Compound, Space group, System, Method, Remark, Result, observed
Sn2Se3, R-3m, -, rVV10, -, volume per atom 27 Å³ per atom, -
FePTe, P21/c, -, PBEsol, -, CBM effective mass 1.06 m0, -
C4F12O5Sb2, C2/c, -, rVV10, without LO-TO splitting, highest phonon wavenumber at q = 0 (without LO–TO splitting) 1576 1/cm, -
La4CuAg2In, R-3m, -, vdW-DF-C09, doubtful: it includes the strain energy of another functional's geometry, E_f -0.2 eV/atom, -
HfCr4In3, P4/mmm, -, PET-OMat-S (machine-learned potential), -, volume per atom 18 Å³ per atom, -
C2H12Ga2N2, P21/c, -, HSE06+D3, -, computed smallest valence-to-conduction band gap at the same k-point 6.119 eV, -
PbSiGe2, Amm2, on the lattice of SnSiGe2, M06-SX, -, computed Eg 0.0 eV, -
NaLiRu2S6, C2, -, MACE-MPA-0 (machine-learned potential), -, E_f -0.4 eV/atom, -
Fe4PtMn4, I4/mmm, -, PBEsol, -, volume per atom 11 Å³ per atom, -
CsCl-type NiO, -, -, WC, not the ground state, computed Eg 0.0 eV, "NiO (phase not stated): band gap = 3.7 eV (from high-temperature measurements, conductivity and photoconductivity)"
ScBi2Se4, R-3m, -, rVV10, -, volume per atom 28 Å³ per atom, -
Cs2PdNiH6, P-3m1, -, HSE06, -, computed smallest valence-to-conduction band gap at the same k-point 0.951 eV; hole effective mass mh* harmonically averaged over directions 0.467 m0; G_VRH 9.62 GPa; E_VRH 25.37 GPa; elastic stiffness constant C11 31.52 GPa; elastic stiffness constant C12 13.37 GPa, -
Rh5CuGa4, P4/mmm, -, PBEsol, -, volume per atom 13 Å³ per atom, -
Ba2Ag6In, P-3m1, -, PBEsol, -, E_f -0.2 eV/atom, -
In7GaTe3Se5, P3m1, (0001)-plane biaxial strain: +3%, rev-vdW-DF2, -, E_strain 10.80 meV per atom; half-trace of the in-plane stress tensor (compression negative) 1.757 GPa, -
InFeIr2, Fm-3m, -, PBEsol+SOC, -, computed Eg 0.0 eV, -